Simulation summary

1. Ca3MgIn12 [P4/mmm, #123], neutral native Ca interstitial (Ca_{i}), 32-atom cell: PBEsol DOS within ~0.4 eV of EF 0.457 states/eV per atom
2. WSi4C5 [R3m, #160], Sn substituting for Si (SnSi) (site 4 of 4), 1 in 16: HSE06 (remark: doubtful: the cells may differ in a second way, such as a distortion that only some of them made, so their differences needn't come from the stated change) DOS within ~0.4 eV of EF 0.174 states/eV per atom
3. SrLa3Al8 [Cm, #8]: PBEsol DOS within ~0.4 eV of EF 0.564 states/eV per atom
4. Nb2MoZn [P4/mmm, #123]: r2SCAN+SOC DOS within ~0.4 eV of EF 0.532 states/eV per atom
5. beta-tungsten monoboride, Al substituting for B (AlB), 1 in 14: r2SCAN DOS within ~0.4 eV of EF 0.358 states/eV per atom
6. TiNb2N3 [P-6m2]: r2SCAN DOS within ~0.4 eV of EF 0.352 states/eV per atom
7. HfWRuC [P-6m2, #187]: HSE06 DOS within ~0.4 eV of EF 0.398 states/eV per atom
8. Ru6IrAg [P4/mmm, #123], neutral Ag vacancy (VAg), 32-atom cell: r2SCAN DOS within ~0.4 eV of EF 1.217 states/eV per atom